Compound  Space group  Case  Method  Remark  Result
monoclinic ordered La₄BiTe₂Se₀.₅S₀.₅  C2/m  -  DFT (r2SCAN)  -  elastic Debye temperature 220.5 K
GeBi2Se2Te2  R-3m  at 6 GPa  DFT (r2SCAN)  -  volume 25.7 Å³ per atom
rhombohedral F₆TlV  R3̄  constrained to the TlCrF₆ lattice  hybrid DFT (HSE06)  doubtful  calculated smallest direct gap 3.085 eV; shear modulus (Hill average) 10.52 GPa; Young's modulus (Hill average) 28.72 GPa; elastic constant C11 54.07 GPa; elastic constant C12 25.06 GPa; elastic constant C13 22.98 GPa
hexagonal TaTi₅  P6̄2m  -  SevenNet-0 (machine-learned potential)  -  formation energy 0.01 eV per atom
rhombohedral BiCsInK  R3m  at a pressure of 1.5 GPa  DFT-PBEsol  -  hole mass (harmonic mean over directions) 0.633 m_e
orthorhombic B₂In₂Ru₃  Cmmm  -  r2SCAN+SOC  -  formation energy -0.08 eV per atom
Ga2AlP3  Cm  Cm order with 44% unlike pairs  PBE0@PBE  -  calculated smallest direct gap 2.943 eV
orthorhombic Pd₅V  Cmmm  biaxially strained by -2.4% in the (100) plane  DFT (LDA)  -  density of states within about 0.2 eV of the Fermi level 0.955 states/eV per atom; spin polarisation near the Fermi level 33.03 %; largest spin moment on one atom 0.633 μB
tetragonal AgPt₈  I4/mmm  -  SevenNet-l3i5 (machine-learned potential)  -  formation energy 0.02 eV per atom
tetragonal Co₂Ga₂IrNi₃  P4̄m2  -  PBEsol+DMFT  -  largest lasting moment of a d shell in the paramagnet 1.005 μB; largest instantaneous moment of a d shell 1.649 μB; mass enhancement of the quasiparticles 2.173
triclinic AlPS₂Se₂  P1  -  TASK  -  mean electron effective mass 0.68 electron masses
trigonal MnO₂Pb₂SSeZn  P3m1  -  SOGGA  -  net magnetic moment 0.62 μB per atom
PdPtSi2  P4mm  +1% uniaxial strain along [100], other dimensions held  HSE03  -  density of states within about 0.2 eV of the Fermi level 0.150 states/eV per atom; mean Fermi velocity 8.759 10⁵ m/s; energy relative to the unstrained cell 0.832 meV/atom; uniaxial stress, positive in tension 1.950 GPa
CoRh  P4/nmm  -  hybrid DFT (HSE06)  doubtful  density of states within about 0.2 eV of the Fermi level 0.533 states/eV per atom
In4AlP4Sb  Imm2  on the lattice of In4AlAs4Sb  DFT-PBEsol  -  bulk modulus 42 GPa
Np2S5  P42/nmc  -  DFT-PBEsol  doubtful: the k-mesh, or the interpolation on it, may be too coarse  net magnetic moment 0.86 μB per atom
monoclinic ordered In₀.₅Al₀.₅Se₀.₂₅S₀.₇₅  C2/m  C2/m ordering, 40% unlike pairs  MVS  -  calculated band gap 0.44 eV
orthorhombic Li₃NbS₂Se₂  Cmm2  -  MACE-MPA-0+D3(BJ) (machine-learned potential)  -  volume 27.3 Å³ per atom
trigonal Hf₂S₄Te₂V  P3m1  -  HSEsol  -  calculated band gap 0.00 eV
tetragonal Mn₄NiPd₃  I4/mmm  -  rVV10  -  net magnetic moment 2.20 μB per atom
monoclinic Cs₂Hg₂Te₃  C2/m  -  DFT-PBEsol  -  volume 41.2 Å³ per atom
tetragonal Co₄NbTi₅  P4/mmm  -  DFT (r2SCAN)  -  density of states within about 0.2 eV of the Fermi level 0.678 states/eV per atom; spin polarisation near the Fermi level 33.50 %; largest spin moment on one atom 1.371 μB
orthorhombic BiBrCa₄Te₂  Cmme  -  PET-OMat-S+D3(BJ) (machine-learned potential)  -  bulk modulus 38 GPa
rhombohedral B₂GaO₆Sc  R3̄  -  DFT (r2SCAN)  -  elastic constant C13 114.7 GPa; elastic constant C33 251.2 GPa; elastic constant C44 89.12 GPa; Poisson's ratio (Hill average) 0.280; longitudinal speed of sound in a polycrystal 8.913 km/s; transverse speed of sound in a polycrystal 4.931 km/s